Computed values

With r²SCAN+D3(BJ), we obtain for Ru_Tc in TcCl3 (R-3m, #166) (site fraction 1/6) (remark: doubtful: the cells may be in different spin or electronic states, so their differences needn't come from the stated change) a largest spin moment on one atom of 1.000 μB.
With vdW-DF2, we obtain for Se_Ga in Ga2S2Te (I41md, #109) (site fraction 1/12) a net spin moment of the cell of 1 μB and a largest spin moment on one atom of 0.379 μB.
With HSE06 hybrid DFT, we obtain for F_O in double perovskite UMgBa2O6 (site fraction 1/18) a calculated gap between filled and empty levels of 1.570 eV, a net spin moment of the cell of 1 μB and a largest spin moment on one atom of 1.070 μB.
Calculations on neutral V_Ga (next to 1 Ga and 3 P) in Ga3P2As (C2/m, #12) (36 atoms per supercell) with HSE06 hybrid DFT yield a calculated widest gap near the Fermi level of 0.638 eV and a calculated gap between filled and empty levels of 0.000 eV.
With DD-r²SCANH, we obtain for Se_O (3-fold site) in Nb3HfO6 (R-3, #148) (site fraction 1/24) a calculated widest gap near the Fermi level of 2.208 eV and a calculated gap between filled and empty levels of 2.208 eV.
Calculations on Ba3Se2Po (10-10) (P-3m1, #164) (film thickness 12.3 Å) with HSE06 hybrid DFT yield a mean distance to the nearest neighbour of 3.151 Å, a distance between the film's outermost nuclei of 10.55 Å and a shortest distance between two atoms of 3.032 Å.
Calculations on In3Se2S2 (010) (C2/m, #12) (film thickness 9.6 Å) with TASK yield a density of states within about 0.2 eV of the Fermi level of 0.101 states/eV per atom.
With HSEsol, we obtain for a vanadium-for-Al substitution in AlCo2Si2 (P-3m1, #164) (site fraction 1/6) a density of states within about 0.4 eV of the Fermi level of 0.179 states/eV per atom.
With HSEsol, we obtain for neutral Nb_Ta (site 1 of 2) in Nb5Ta2HfN8 (P1, #1) (32 atoms per supercell) a density of states within about 0.4 eV of the Fermi level of 0.209 states/eV per atom.
Calculations on Zn4As5P3 (P1) with HSE06 hybrid DFT (remark: doubtful: it includes the strain energy of another functional's geometry) yield a formation energy of -0.25 eV per atom.
With r²SCAN+D3(BJ), we obtain for Li_Cu (site 1 of 2) in kesterite-type SnZnCu2Se4 (site fraction 1/8) a calculated gap between filled and empty levels of 0.265 eV.
Calculations on Co2NbScSb2 (110) (Pmn21, #31) (film thickness 11.3 Å) with DFT-LDA (remark: doubtful: it includes the strain energy of another functional's geometry) yield a surface energy of 2.40 J/m².